Calculated properties

When Hf3SSe3Te2 (Cm) (on the lattice of Pt3SSe3Te2) is calculated with r2SCAN+rVV10, the mean density of states in a window of roughly ±0.2 eV centred on E_F is 0.104 states/eV per atom.

When La2MnCuSi4 (Amm2) is calculated with r2SCAN meta-GGA, the volume is 19.3 Å³/atom.

When Hf3Ni (Cmcm) is calculated with PET-OMat-S (machine-learned potential) (remark: without LO-TO splitting), the highest optical phonon frequency at Γ is 199 cm^-1.

We ran PBEsol+SOC on AlLa2Ni4Si3 (P-4m2) and found that its calculated energy gap is 0.00 eV.